Computed values

When tin at the copper position in stannite-type Cu₂HgSiTe₄ (1 in 8) is calculated with MACE-MPA-0 (machine-learned potential), the substitution energy is 0.99 eV.
When silver at the indium position in AuCu₄In (F-43m, #216) (1 in 4) is calculated with PBEsol, the substitution energy is 0.42 eV.
We ran r2SCAN+rVV10 on Cu substituting for Ge in Ba2Ga3Al4Ge (P-4m2) (1 in 4) and found that its substitution energy is 0.42 eV.
We ran r2SCAN+SOC on selenium at the fluorine position (site 2 of 3) in Ba₂F₅ (Ibam, #72) (1 in 20) and found that its substitution energy is -3.48 eV.